{"formula": "bare TiN(100)", "case": "Mo atom (in ClMoO2; bonded to 2 O and Cl, and to N and Ti of the surface) of the adsorbed product of the step MoO2Cl2 → MoO2Cl* + Cl*, coverage 0.86 per nm²", "xc": "RPBE ΔSCF on r²SCAN+rVV10 geometries", "remark": "not checked against measurements; the product may have lower forms; less sure for a transition metal in a compound", "EB(Mo 3d5/2) + Φ(adsorbate-free surface) − EB(Mo 3d5/2, Mo bonded to 2 O and 2 Cl in MoO2Cl2 gas) [eV]": -7.58}
{"formula": "pristine W(110)", "case": "Mo atom (in F5Mo; bonded to 5 F, and to 2 W of the surface) of the adsorbed product of the step MoF6 → MoF5* + F*, surface concentration Γ = 0.88 nm⁻²", "xc": "RPBE ΔSCF on r²SCAN+rVV10 geometries", "remark": "not checked against measurements; the product may have lower forms; about the mean of a spin-split line; less sure for a transition metal in a compound", "Mo 3d5/2 CLS relative to Mo coordinated to 6 F in an isolated MoF6 molecule, with the pre-adsorption surface work function added [eV]": -9.48}